With Boltzmann equation in PET-MAD, on a structure that the potential relaxed and DFT didn't, we obtain for Na2Pd5Se6 (space group P21/c) (temperature: 300) a direction-averaged lattice thermal conductivity at 300 K from the phonon BTE with a machine-learning interatomic potential of 0.63 W m⁻¹ K⁻¹, a MLIP-BTE lattice thermal conductivity κ_L in the best-conducting direction at 300 K of 0.67 W m⁻¹ K⁻¹, a smallest principal value of the MLIP-based BTE lattice thermal conductivity tensor at 300 K of 0.61 W m⁻¹ K⁻¹, a max-to-min anisotropy ratio of the phonon thermal conductivity at 300 K from BTE calculations with a machine-learned force field of 1.11, a directionally averaged lattice thermal conductivity κ_L of the isotopically pure crystal at 300 K from the phonon BTE with an ML potential of 0.64 W m⁻¹ K⁻¹ and an average phonon linewidth-to-frequency ratio at 300 K from the Boltzmann transport equation with a machine-learned interatomic potential of 7.03 %.
With Boltzmann equation in PET-MAD, on a structure that the potential relaxed and DFT didn't, we obtain for tetragonal RbCuGeSe3 (space group P4cc, #103) (temperature: 300) a direction-averaged lattice thermal conductivity at 300 K from the phonon BTE with a machine-learning interatomic potential of 0.52 W m⁻¹ K⁻¹, a MLIP-BTE lattice thermal conductivity κ_L in the best-conducting direction at 300 K of 0.82 W m⁻¹ K⁻¹, a smallest principal value of the MLIP-based BTE lattice thermal conductivity tensor at 300 K of 0.37 W m⁻¹ K⁻¹, a max-to-min anisotropy ratio of the phonon thermal conductivity at 300 K from BTE calculations with a machine-learned force field of 2.22, a directionally averaged lattice thermal conductivity κ_L of the isotopically pure crystal at 300 K from the phonon BTE with an ML potential of 0.52 W m⁻¹ K⁻¹ and an average phonon linewidth-to-frequency ratio at 300 K from the Boltzmann transport equation with a machine-learned interatomic potential of 4.38 %.
With Boltzmann equation in PET-MAD, on a structure that the potential relaxed and DFT didn't, we obtain for cubic LiZrCoSi (space group F-43m, #216) (temperature: 300) a direction-averaged lattice thermal conductivity at 300 K from the phonon BTE with a machine-learning interatomic potential of 2.81 W m⁻¹ K⁻¹, a MLIP-BTE lattice thermal conductivity κ_L in the best-conducting direction at 300 K of 2.81 W m⁻¹ K⁻¹, a smallest principal value of the MLIP-based BTE lattice thermal conductivity tensor at 300 K of 2.81 W m⁻¹ K⁻¹, a max-to-min anisotropy ratio of the phonon thermal conductivity at 300 K from BTE calculations with a machine-learned force field of 1.00, a directionally averaged lattice thermal conductivity κ_L of the isotopically pure crystal at 300 K from the phonon BTE with an ML potential of 2.84 W m⁻¹ K⁻¹ and an average phonon linewidth-to-frequency ratio at 300 K from the Boltzmann transport equation with a machine-learned interatomic potential of 2.94 %.
With Boltzmann equation in PET-MAD, on a structure that the potential relaxed and DFT didn't, we obtain for orthorhombic OsGa2 (space group Fddd, #70) (temperature: 300) a direction-averaged lattice thermal conductivity at 300 K from the phonon BTE with a machine-learning interatomic potential of 8.41 W m⁻¹ K⁻¹, a MLIP-BTE lattice thermal conductivity κ_L in the best-conducting direction at 300 K of 10.17 W m⁻¹ K⁻¹, a smallest principal value of the MLIP-based BTE lattice thermal conductivity tensor at 300 K of 6.80 W m⁻¹ K⁻¹, a max-to-min anisotropy ratio of the phonon thermal conductivity at 300 K from BTE calculations with a machine-learned force field of 1.50, a directionally averaged lattice thermal conductivity κ_L of the isotopically pure crystal at 300 K from the phonon BTE with an ML potential of 8.52 W m⁻¹ K⁻¹ and an average phonon linewidth-to-frequency ratio at 300 K from the Boltzmann transport equation with a machine-learned interatomic potential of 1.05 %.
Calculations on rhombohedral SrBiScHfO6 (space group R3, #146) (temperature: 300) with Boltzmann equation in PET-MAD, on a structure that the potential relaxed and DFT didn't yield a direction-averaged lattice thermal conductivity at 300 K from the phonon BTE with a machine-learning interatomic potential of 1.89 W m⁻¹ K⁻¹, a MLIP-BTE lattice thermal conductivity κ_L in the best-conducting direction at 300 K of 2.00 W m⁻¹ K⁻¹, a smallest principal value of the MLIP-based BTE lattice thermal conductivity tensor at 300 K of 1.66 W m⁻¹ K⁻¹, a max-to-min anisotropy ratio of the phonon thermal conductivity at 300 K from BTE calculations with a machine-learned force field of 1.21, a directionally averaged lattice thermal conductivity κ_L of the isotopically pure crystal at 300 K from the phonon BTE with an ML potential of 1.89 W m⁻¹ K⁻¹ and an average phonon linewidth-to-frequency ratio at 300 K from the Boltzmann transport equation with a machine-learned interatomic potential of 6.77 %.
With Boltzmann equation in PET-MAD, on a structure that the potential relaxed and DFT didn't, we obtain for trigonal Mg5ZnSb2As2 (space group P3m1, #156) (temperature: 300) a direction-averaged lattice thermal conductivity at 300 K from the phonon BTE with a machine-learning interatomic potential of 0.88 W m⁻¹ K⁻¹, a MLIP-BTE lattice thermal conductivity κ_L in the best-conducting direction at 300 K of 0.90 W m⁻¹ K⁻¹, a smallest principal value of the MLIP-based BTE lattice thermal conductivity tensor at 300 K of 0.83 W m⁻¹ K⁻¹, a max-to-min anisotropy ratio of the phonon thermal conductivity at 300 K from BTE calculations with a machine-learned force field of 1.08, a directionally averaged lattice thermal conductivity κ_L of the isotopically pure crystal at 300 K from the phonon BTE with an ML potential of 0.89 W m⁻¹ K⁻¹ and an average phonon linewidth-to-frequency ratio at 300 K from the Boltzmann transport equation with a machine-learned interatomic potential of 6.15 %.
Calculations on monoclinic Lu5Mo2O12 (space group C2/m, #12) (temperature: 300) with Boltzmann equation in PET-MAD, on a structure that the potential relaxed and DFT didn't yield a direction-averaged lattice thermal conductivity at 300 K from the phonon BTE with a machine-learning interatomic potential of 4.58 W m⁻¹ K⁻¹, a MLIP-BTE lattice thermal conductivity κ_L in the best-conducting direction at 300 K of 5.27 W m⁻¹ K⁻¹, a smallest principal value of the MLIP-based BTE lattice thermal conductivity tensor at 300 K of 3.32 W m⁻¹ K⁻¹, a max-to-min anisotropy ratio of the phonon thermal conductivity at 300 K from BTE calculations with a machine-learned force field of 1.59, a directionally averaged lattice thermal conductivity κ_L of the isotopically pure crystal at 300 K from the phonon BTE with an ML potential of 4.60 W m⁻¹ K⁻¹ and an average phonon linewidth-to-frequency ratio at 300 K from the Boltzmann transport equation with a machine-learned interatomic potential of 2.18 %.
With Boltzmann equation in PET-MAD, on a structure that the potential relaxed and DFT didn't, we obtain for monoclinic Zn3HfTaN5 (space group P2_1, #4) (temperature: 300) a direction-averaged lattice thermal conductivity at 300 K from the phonon BTE with a machine-learning interatomic potential of 18.40 W m⁻¹ K⁻¹, a MLIP-BTE lattice thermal conductivity κ_L in the best-conducting direction at 300 K of 19.98 W m⁻¹ K⁻¹, a smallest principal value of the MLIP-based BTE lattice thermal conductivity tensor at 300 K of 16.32 W m⁻¹ K⁻¹, a max-to-min anisotropy ratio of the phonon thermal conductivity at 300 K from BTE calculations with a machine-learned force field of 1.22, a directionally averaged lattice thermal conductivity κ_L of the isotopically pure crystal at 300 K from the phonon BTE with an ML potential of 19.48 W m⁻¹ K⁻¹ and an average phonon linewidth-to-frequency ratio at 300 K from the Boltzmann transport equation with a machine-learned interatomic potential of 0.72 %.
With Boltzmann equation in PET-MAD, on a structure that the potential relaxed and DFT didn't, we obtain for tetragonal MgCdS2 (space group P-4m2, #115) (temperature: 300) a direction-averaged lattice thermal conductivity at 300 K from the phonon BTE with a machine-learning interatomic potential of 8.78 W m⁻¹ K⁻¹, a MLIP-BTE lattice thermal conductivity κ_L in the best-conducting direction at 300 K of 10.09 W m⁻¹ K⁻¹, a smallest principal value of the MLIP-based BTE lattice thermal conductivity tensor at 300 K of 6.16 W m⁻¹ K⁻¹, a max-to-min anisotropy ratio of the phonon thermal conductivity at 300 K from BTE calculations with a machine-learned force field of 1.64, a directionally averaged lattice thermal conductivity κ_L of the isotopically pure crystal at 300 K from the phonon BTE with an ML potential of 9.08 W m⁻¹ K⁻¹ and an average phonon linewidth-to-frequency ratio at 300 K from the Boltzmann transport equation with a machine-learned interatomic potential of 1.04 %.
Calculations on orthorhombic NaAlBiSb3 (space group Pnma, #62) (temperature: 300) with Boltzmann equation in PET-MAD, on a structure that the potential relaxed and DFT didn't yield a direction-averaged lattice thermal conductivity at 300 K from the phonon BTE with a machine-learning interatomic potential of 0.54 W m⁻¹ K⁻¹, a MLIP-BTE lattice thermal conductivity κ_L in the best-conducting direction at 300 K of 0.96 W m⁻¹ K⁻¹, a smallest principal value of the MLIP-based BTE lattice thermal conductivity tensor at 300 K of 0.30 W m⁻¹ K⁻¹, a max-to-min anisotropy ratio of the phonon thermal conductivity at 300 K from BTE calculations with a machine-learned force field of 3.24, a directionally averaged lattice thermal conductivity κ_L of the isotopically pure crystal at 300 K from the phonon BTE with an ML potential of 0.54 W m⁻¹ K⁻¹ and an average phonon linewidth-to-frequency ratio at 300 K from the Boltzmann transport equation with a machine-learned interatomic potential of 5.01 %.
Calculations on orthorhombic CeSn7O16 (space group Fmmm, #69) (temperature: 300) with Boltzmann equation in PET-OMat, on a structure that the potential relaxed and DFT didn't yield a direction-averaged lattice thermal conductivity at 300 K from the phonon BTE with a machine-learning interatomic potential of 13.66 W m⁻¹ K⁻¹, a MLIP-BTE lattice thermal conductivity κ_L in the best-conducting direction at 300 K of 18.84 W m⁻¹ K⁻¹, a smallest principal value of the MLIP-based BTE lattice thermal conductivity tensor at 300 K of 10.45 W m⁻¹ K⁻¹, a max-to-min anisotropy ratio of the phonon thermal conductivity at 300 K from BTE calculations with a machine-learned force field of 1.80, a directionally averaged lattice thermal conductivity κ_L of the isotopically pure crystal at 300 K from the phonon BTE with an ML potential of 14.01 W m⁻¹ K⁻¹ and an average phonon linewidth-to-frequency ratio at 300 K from the Boltzmann transport equation with a machine-learned interatomic potential of 1.24 %.
Calculations on Cs7TlBaPb7O12 (space group R3) (temperature: 300) with Boltzmann equation in PET-MAD, on a structure that the potential relaxed and DFT didn't yield a direction-averaged lattice thermal conductivity at 300 K from the phonon BTE with a machine-learning interatomic potential of 0.80 W m⁻¹ K⁻¹, a MLIP-BTE lattice thermal conductivity κ_L in the best-conducting direction at 300 K of 0.81 W m⁻¹ K⁻¹, a smallest principal value of the MLIP-based BTE lattice thermal conductivity tensor at 300 K of 0.79 W m⁻¹ K⁻¹, a max-to-min anisotropy ratio of the phonon thermal conductivity at 300 K from BTE calculations with a machine-learned force field of 1.02, a directionally averaged lattice thermal conductivity κ_L of the isotopically pure crystal at 300 K from the phonon BTE with an ML potential of 0.80 W m⁻¹ K⁻¹ and an average phonon linewidth-to-frequency ratio at 300 K from the Boltzmann transport equation with a machine-learned interatomic potential of 5.77 %.
Calculations on orthorhombic IrSiP (space group Pmn2_1, #31) (temperature: 300) with Boltzmann equation in PET-MAD, on a structure that the potential relaxed and DFT didn't yield a direction-averaged lattice thermal conductivity at 300 K from the phonon BTE with a machine-learning interatomic potential of 35.12 W m⁻¹ K⁻¹, a MLIP-BTE lattice thermal conductivity κ_L in the best-conducting direction at 300 K of 39.11 W m⁻¹ K⁻¹, a smallest principal value of the MLIP-based BTE lattice thermal conductivity tensor at 300 K of 32.55 W m⁻¹ K⁻¹, a max-to-min anisotropy ratio of the phonon thermal conductivity at 300 K from BTE calculations with a machine-learned force field of 1.20, a directionally averaged lattice thermal conductivity κ_L of the isotopically pure crystal at 300 K from the phonon BTE with an ML potential of 35.55 W m⁻¹ K⁻¹ and an average phonon linewidth-to-frequency ratio at 300 K from the Boltzmann transport equation with a machine-learned interatomic potential of 0.49 %.
With Boltzmann equation in PET-MAD, on a structure that the potential relaxed and DFT didn't, we obtain for orthorhombic CdGa2GeN4 (space group Pmn2_1, #31) (temperature: 300) a direction-averaged lattice thermal conductivity at 300 K from the phonon BTE with a machine-learning interatomic potential of 42.88 W m⁻¹ K⁻¹, a MLIP-BTE lattice thermal conductivity κ_L in the best-conducting direction at 300 K of 46.89 W m⁻¹ K⁻¹, a smallest principal value of the MLIP-based BTE lattice thermal conductivity tensor at 300 K of 39.84 W m⁻¹ K⁻¹, a max-to-min anisotropy ratio of the phonon thermal conductivity at 300 K from BTE calculations with a machine-learned force field of 1.18, a directionally averaged lattice thermal conductivity κ_L of the isotopically pure crystal at 300 K from the phonon BTE with an ML potential of 45.86 W m⁻¹ K⁻¹ and an average phonon linewidth-to-frequency ratio at 300 K from the Boltzmann transport equation with a machine-learned interatomic potential of 0.40 %.
Calculations on ZrW2N4 (space group Pbcn) (temperature: 300) with Boltzmann equation in PET-MAD, on a structure that the potential relaxed and DFT didn't yield a direction-averaged lattice thermal conductivity at 300 K from the phonon BTE with a machine-learning interatomic potential of 21.93 W m⁻¹ K⁻¹, a MLIP-BTE lattice thermal conductivity κ_L in the best-conducting direction at 300 K of 30.56 W m⁻¹ K⁻¹, a smallest principal value of the MLIP-based BTE lattice thermal conductivity tensor at 300 K of 9.59 W m⁻¹ K⁻¹, a max-to-min anisotropy ratio of the phonon thermal conductivity at 300 K from BTE calculations with a machine-learned force field of 3.19, a directionally averaged lattice thermal conductivity κ_L of the isotopically pure crystal at 300 K from the phonon BTE with an ML potential of 23.76 W m⁻¹ K⁻¹ and an average phonon linewidth-to-frequency ratio at 300 K from the Boltzmann transport equation with a machine-learned interatomic potential of 0.36 %.
Calculations on AgGaTeS (space group Pna21) (temperature: 300) with Boltzmann equation in PET-MAD, on a structure that the potential relaxed and DFT didn't yield a direction-averaged lattice thermal conductivity at 300 K from the phonon BTE with a machine-learning interatomic potential of 0.86 W m⁻¹ K⁻¹, a MLIP-BTE lattice thermal conductivity κ_L in the best-conducting direction at 300 K of 1.02 W m⁻¹ K⁻¹, a smallest principal value of the MLIP-based BTE lattice thermal conductivity tensor at 300 K of 0.72 W m⁻¹ K⁻¹, a max-to-min anisotropy ratio of the phonon thermal conductivity at 300 K from BTE calculations with a machine-learned force field of 1.41, a directionally averaged lattice thermal conductivity κ_L of the isotopically pure crystal at 300 K from the phonon BTE with an ML potential of 0.87 W m⁻¹ K⁻¹ and an average phonon linewidth-to-frequency ratio at 300 K from the Boltzmann transport equation with a machine-learned interatomic potential of 4.28 %.
Calculations on hexagonal Mo3Ga2As8 (space group P-6m2, #187) (temperature: 300) with Boltzmann equation in PET-MAD, on a structure that the potential relaxed and DFT didn't yield a direction-averaged lattice thermal conductivity at 300 K from the phonon BTE with a machine-learning interatomic potential of 10.08 W m⁻¹ K⁻¹, a MLIP-BTE lattice thermal conductivity κ_L in the best-conducting direction at 300 K of 12.03 W m⁻¹ K⁻¹, a smallest principal value of the MLIP-based BTE lattice thermal conductivity tensor at 300 K of 6.19 W m⁻¹ K⁻¹, a max-to-min anisotropy ratio of the phonon thermal conductivity at 300 K from BTE calculations with a machine-learned force field of 1.94, a directionally averaged lattice thermal conductivity κ_L of the isotopically pure crystal at 300 K from the phonon BTE with an ML potential of 10.26 W m⁻¹ K⁻¹ and an average phonon linewidth-to-frequency ratio at 300 K from the Boltzmann transport equation with a machine-learned interatomic potential of 0.78 %.
With Boltzmann equation in PET-MAD, on a structure that the potential relaxed and DFT didn't, we obtain for trigonal CuScSe2 (space group P3m1, #156) (temperature: 300) a direction-averaged lattice thermal conductivity at 300 K from the phonon BTE with a machine-learning interatomic potential of 3.98 W m⁻¹ K⁻¹, a MLIP-BTE lattice thermal conductivity κ_L in the best-conducting direction at 300 K of 4.46 W m⁻¹ K⁻¹, a smallest principal value of the MLIP-based BTE lattice thermal conductivity tensor at 300 K of 3.01 W m⁻¹ K⁻¹, a max-to-min anisotropy ratio of the phonon thermal conductivity at 300 K from BTE calculations with a machine-learned force field of 1.48, a directionally averaged lattice thermal conductivity κ_L of the isotopically pure crystal at 300 K from the phonon BTE with an ML potential of 4.00 W m⁻¹ K⁻¹ and an average phonon linewidth-to-frequency ratio at 300 K from the Boltzmann transport equation with a machine-learned interatomic potential of 2.98 %.
Calculations on tetragonal beryllium silicate (space group I-42d, #122) (temperature: 300, grain: 20) with Boltzmann equation in PET-MAD, on a structure that the potential relaxed and DFT didn't yield a direction-averaged lattice thermal conductivity at 300 K from the phonon BTE with a machine-learning interatomic potential of 89.91 W m⁻¹ K⁻¹, a MLIP-BTE lattice thermal conductivity κ_L in the best-conducting direction at 300 K of 90.40 W m⁻¹ K⁻¹, a smallest principal value of the MLIP-based BTE lattice thermal conductivity tensor at 300 K of 88.92 W m⁻¹ K⁻¹, a max-to-min anisotropy ratio of the phonon thermal conductivity at 300 K from BTE calculations with a machine-learned force field of 1.02, a directionally averaged lattice thermal conductivity κ_L of the isotopically pure crystal at 300 K from the phonon BTE with an ML potential of 91.14 W m⁻¹ K⁻¹ and an average phonon linewidth-to-frequency ratio at 300 K from the Boltzmann transport equation with a machine-learned interatomic potential of 0.29 %.
Calculations on orthorhombic Mg2BeTeSe2 (space group Imm2, #44) (temperature: 300) with Boltzmann equation in PET-MAD, on a structure that the potential relaxed and DFT didn't yield a direction-averaged lattice thermal conductivity at 300 K from the phonon BTE with a machine-learning interatomic potential of 18.90 W m⁻¹ K⁻¹, a MLIP-BTE lattice thermal conductivity κ_L in the best-conducting direction at 300 K of 22.24 W m⁻¹ K⁻¹, a smallest principal value of the MLIP-based BTE lattice thermal conductivity tensor at 300 K of 17.18 W m⁻¹ K⁻¹, a max-to-min anisotropy ratio of the phonon thermal conductivity at 300 K from BTE calculations with a machine-learned force field of 1.29, a directionally averaged lattice thermal conductivity κ_L of the isotopically pure crystal at 300 K from the phonon BTE with an ML potential of 20.80 W m⁻¹ K⁻¹ and an average phonon linewidth-to-frequency ratio at 300 K from the Boltzmann transport equation with a machine-learned interatomic potential of 0.60 %.
Calculations on rhombohedral lutetium borate (space group R-3c, #167) (temperature: 300, grain: 20) with Boltzmann equation in PET-MAD, on a structure that the potential relaxed and DFT didn't yield a direction-averaged lattice thermal conductivity at 300 K from the phonon BTE with a machine-learning interatomic potential of 7.21 W m⁻¹ K⁻¹, a MLIP-BTE lattice thermal conductivity κ_L in the best-conducting direction at 300 K of 7.91 W m⁻¹ K⁻¹, a smallest principal value of the MLIP-based BTE lattice thermal conductivity tensor at 300 K of 6.85 W m⁻¹ K⁻¹, a max-to-min anisotropy ratio of the phonon thermal conductivity at 300 K from BTE calculations with a machine-learned force field of 1.16, a directionally averaged lattice thermal conductivity κ_L of the isotopically pure crystal at 300 K from the phonon BTE with an ML potential of 7.28 W m⁻¹ K⁻¹ and an average phonon linewidth-to-frequency ratio at 300 K from the Boltzmann transport equation with a machine-learned interatomic potential of 1.80 %.
With Boltzmann equation in PET-MAD, on a structure that the potential relaxed and DFT didn't, we obtain for monoclinic SrW2O7 (space group P2_1/c, #14) (temperature: 300) a direction-averaged lattice thermal conductivity at 300 K from the phonon BTE with a machine-learning interatomic potential of 0.95 W m⁻¹ K⁻¹, an average phonon linewidth-to-frequency ratio at 300 K from the Boltzmann transport equation with a machine-learned interatomic potential of 4.66 % and a relative weight of the Wigner coherence term in κ_lat at 300 K (BTE with an ML interatomic potential) of 48.08 %.
Calculations on monoclinic CaPtO2 (space group C2/m, #12) (temperature: 300) with Boltzmann equation in PET-MAD, on a structure that the potential relaxed and DFT didn't yield a direction-averaged lattice thermal conductivity at 300 K from the phonon BTE with a machine-learning interatomic potential of 21.05 W m⁻¹ K⁻¹, a MLIP-BTE lattice thermal conductivity κ_L in the best-conducting direction at 300 K of 40.30 W m⁻¹ K⁻¹, a smallest principal value of the MLIP-based BTE lattice thermal conductivity tensor at 300 K of 8.15 W m⁻¹ K⁻¹, a max-to-min anisotropy ratio of the phonon thermal conductivity at 300 K from BTE calculations with a machine-learned force field of 4.95, a directionally averaged lattice thermal conductivity κ_L of the isotopically pure crystal at 300 K from the phonon BTE with an ML potential of 21.24 W m⁻¹ K⁻¹ and an average phonon linewidth-to-frequency ratio at 300 K from the Boltzmann transport equation with a machine-learned interatomic potential of 1.53 %.
With Boltzmann equation in PET-MAD, on a structure that the potential relaxed and DFT didn't, we obtain for monoclinic Ca2LaSbO6 (space group P2_1, #4) (temperature: 300) a direction-averaged lattice thermal conductivity at 300 K from the phonon BTE with a machine-learning interatomic potential of 2.24 W m⁻¹ K⁻¹, a MLIP-BTE lattice thermal conductivity κ_L in the best-conducting direction at 300 K of 2.33 W m⁻¹ K⁻¹, a smallest principal value of the MLIP-based BTE lattice thermal conductivity tensor at 300 K of 2.19 W m⁻¹ K⁻¹, a max-to-min anisotropy ratio of the phonon thermal conductivity at 300 K from BTE calculations with a machine-learned force field of 1.06, a directionally averaged lattice thermal conductivity κ_L of the isotopically pure crystal at 300 K from the phonon BTE with an ML potential of 2.25 W m⁻¹ K⁻¹ and an average phonon linewidth-to-frequency ratio at 300 K from the Boltzmann transport equation with a machine-learned interatomic potential of 3.03 %.